DFT results

LaS(100) on a MoSi2(001) substrate was studied in r2SCAN+rVV10, where its work of separation equals 1.87 J/m², its shortest distance across equals 2.89 Å and its contact potential equals -2.53 eV.

Within r2SCAN+rVV10, a cubic CdS(110)/CuGaTe2(110) heterostructure (remark: this method missed its lab check) is found to have a conduction offset (film less substrate) of -0.78 eV.

c-BN(100) on a BaSnF6(10-10) substrate was studied in r2SCAN+rVV10, where its work of separation equals 1.34 J/m², its shortest distance across equals 1.36 Å and its interface dipole equals 0.00 eV.

Within r2SCAN with HSE06 band edges, the interface between La3In and SiGe(110) (remark: this method failed its lab check) is found to have an electron barrier of 0.67 eV and a hole barrier of 0.36 eV.